DFT results

We ran r2SCAN ΔSCF on r2SCAN+rVV10 geometries on a surface Si atom (bonded to F and 3 O, and to N of the adsorbate; 1.2 Å below the adsorbate-free surface's top heavy atom) beside intact adsorbed pyridine on fluorine-terminated (101) surface of α-cristobalite SiO2 with 4.9 F atoms/nm² (coverage 0.61 per nm²) (remark: its lab check passed, but had no case like this) and found that its core-level Si 2p3/2 binding energy (from the vacuum level of the adsorbate-free surface, calibrated to one measured line) is 109.68 eV, its core-level Si 2p3/2 binding-energy shift (relative to the substrate's own line) is -0.10 eV, its initial-state part of the Si 2p3/2 shift (relative to the substrate's own line) is 0.05 eV and its final-state (screening) part of the Si 2p3/2 shift (relative to the substrate's own line) is -0.15 eV.
When a Si atom (in C8H11O2Si; bonded to 2 O and C, and to Si of the surface) of the adsorbed product of the step Si-H* + SiPh(OMe)3 → Si-SiPh(OMe)2* + MeOH on Si(100)-(2×1):H with H–Si–Si–H dimers (coverage 0.85 per nm²) is calculated with PBEsol ΔSCF on r2SCAN+rVV10 geometries (remark: its lab check passed, but had no case like this; the product may have lower forms), the core-level Si 2p3/2 binding energy (from the vacuum level of the adsorbate-free surface, calibrated to one measured line) is 105.50 eV and the core-level Si 2p3/2 binding-energy shift (relative to the substrate's own line) is 1.51 eV.
We ran PBEsol ΔSCF on r2SCAN+rVV10 geometries on a surface Si atom (bonded to 3 Co and 3 Si, and to S of the adsorbate; level with the adsorbate-free surface's top heavy atom) beside reacted H2S (split into SH (on Co and Si) and H (on Co)) on (111)-oriented CoSi2 with a bare surface ending in the atomic planes Si, Co, Si (coverage 0.91 per nm²) (remark: its lab check passed, but had no case like this; other products may be lower) and found that its core-level Si 2p3/2 binding energy (from the Fermi level, calibrated to one measured line) is 99.57 eV and its core-level Si 2p3/2 binding-energy shift (relative to the substrate's own line) is 0.00 eV.
When a surface Si atom (bonded to 4 Ni, and to C of the adsorbate; 0.1 Å above the adsorbate-free surface's top heavy atom) beside intact adsorbed CF2 on clean NiSi(010) (Pnma setting, b the shortest axis) (coverage 0.89 per nm²) is calculated with RPBE ΔSCF on r2SCAN+rVV10 geometries (remark: its lab check passed, but had no case like this; the thin slab distorts; the surface is metastable, as it has a lower form; at best metastable, as a reacted form is lower; a bond of the surface opens), the core-level Si 2p3/2 binding energy (from the Fermi level, calibrated to one measured line) is 99.22 eV and the core-level Si 2p3/2 binding-energy shift (relative to the substrate's own line) is -0.46 eV.